DFT results

InNiO3 in Pnma, (0 0 1)-oriented surface, 10.2 Å thick film; DFT-PBEsol; net magnetization 0.1 μB per atom
Co2NiB in I-4, (1 1 0)-oriented surface, 11.8 Å thick film; DFT (r2SCAN) (remark: doubtful: the cells may differ in a second way, such as a distortion that only some of them made, so their differences needn't come from the stated change); net magnetization 0.9 μB per atom
CrCu8 in I4/mmm, (100) surface, 7.6 Å film; r2SCAN+rVV10; net magnetization 0.4 μB per atom
GdSi in Pnma, (010) surface, 3.8 Å film; DFT (r2SCAN); net magnetization 3.5 μB per atom
Fe5Al6 in Immm, (0 0 1)-oriented surface, 5.9 Å thick film; hybrid DFT (HSE06); net magnetization 1.2 μB per atom
Sc3Mn2PdGe3 in Amm2, (0 1 0)-oriented surface, 5.6 Å thick film; DFT (r2SCAN) (remark: not the ground state); net magnetization 1.0 μB per atom
FeCo3Ni3 in P6_3/m, (0001)-oriented surface, 10.0 Å thick film; DFT-PBEsol; net magnetization 1.4 μB per atom
CrPdAs in Pnma, (010) surface, 7.5 Å film; r2SCAN+rVV10; net magnetization 1.1 μB per atom
Fe12GaSn in P2/m; DFT-PBEsol; net magnetization 1.9 μB per atom
Hf2FeCu in Fm-3m, (1 1 0)-oriented surface, 8.9 Å thick film; DFT (r2SCAN); net magnetization 0.1 μB per atom
CoNi in P-6m2; PBEsol+SOC; net magnetization 1.2 μB per atom [measured: Co0.5Ni0.5 (alloy, fcc, Fm-3m): saturation moment per atom 1.173 μB (298 K)]
RuAg6Pd2 in Immm; optB88-vdW; net magnetization 0.2 μB per atom
EuIrSn2 in Cmcm, (0 1 0)-oriented surface, 11.0 Å thick film; hybrid DFT (HSE06); net magnetization 1.8 μB per atom
Co4PtNi2 in R3m, (11-20)-oriented surface, 5.1 Å thick film; EV93; net magnetization 1.3 μB per atom
Zr5RuCo4 in P4/mmm; HSEsol; net magnetization 0.4 μB per atom
Co2PtNiAl2 in P4mm, (1 1 0)-oriented surface, 5.9 Å thick film; DFT (r2SCAN); net magnetization 0.5 μB per atom
Ni in Fm-3m; DFT (r2SCAN); net magnetization 0.7 μB per atom [measured: saturation moment per atom 0.616 μB (extrapolated to 0 K)]
NdZnAsO in P4/nmm, (1 0 1)-oriented surface, 3.6 Å thick film; HISS; net magnetization 0.8 μB per atom
hexagonal TbH3O3 in P63/m, (0001) surface, 8.8 Å film; hybrid DFT (HSE06); net magnetization 0.9 μB per atom
Fe3Al2B2 in Cmmm, (1 0 0)-oriented surface, 4.3 Å thick film; DFT (r2SCAN); net magnetization 1.0 μB per atom
Tb2Ni2Sn in P4/mbm; MS-B86bl; net magnetization 2.4 μB per atom
Ag2FeSnSeS3 in Pmn2_1; TM (remark: not the ground state); net magnetization 0.5 μB per atom
Mg3MnO4 in I4/mmm, (1 0 0)-oriented surface, 4.3 Å thick film; r2SCAN+rVV10 (remark: not the ground state); net magnetization 0.6 μB per atom
RhCo2Ni2Al5 in P4/mmm, (1 0 1)-oriented surface, 11.2 Å thick film; DFT-PBEsol; net magnetization 0.1 μB per atom
VSn3S3Se5 in Pm, two-dimensional crystal, 2-layer slab; r2SCAN+D3(BJ); net magnetization 0.1 μB per atom
Fe2Al in I41/amd, (001) surface, 5.6 Å film; DFT (LDA); net magnetization 1.4 μB per atom
HgIrCl6 in C2; rev-vdW-DF2; net magnetization 0.0 μB per atom
Ag4Ni5 in C2/m; WC; net magnetization 0.3 μB per atom
GdRu2B2 in Fddd, (0 1 0)-oriented surface, 8.9 Å thick film; LDA+U; net magnetization 1.4 μB per atom
Co6PdNi in P3m1, (11-20)-oriented surface, 5.0 Å thick film; hybrid DFT (HSE06) (remark: doubtful: the run may have ended in a false, metastable or unconverged electronic or spin state); net magnetization 1.6 μB per atom
FePtCu2 in P4mm; DFT-PBEsol; net magnetization 0.7 μB per atom
CeAl2Ge2 in P-3m1; OFR2; net magnetization 0.2 μB per atom